Calculated properties

| compound | space group | system | method | volume [Å³ per atom] |
|---|---|---|---|---|
| AsPSnZn | I2$_1$2$_1$2$_1$ | uniaxially strained by +1.2% along [100] | HSE06 | 24.1 |
| AlGa$_2$Ni$_3$ | P4/mmm | under an applied pressure of 2.5 GPa | PBEsol | 11.7 |
| Cs$_6$OSe$_2$ | P-3m1 | - | PBEsol | 37.0 |
| Ba2SrScO6 | Fm-3m | at 4 GPa | SevenNet-l3i5 (machine-learned potential) | 16.7 |
| CaMnF6 | P312 | - | PBEsol | 13.5 |
| SSe$_3$Sn$_4$ | C2 | - | SCAN+rVV10 | 27.4 |
| CuNi$_3$Ru$_4$ | P2/m | - | MACE-MPA-0 (machine-learned potential) | 12.7 |
| Zr4GaSi | I422 | at 3 GPa | HSE06 | 19.4 |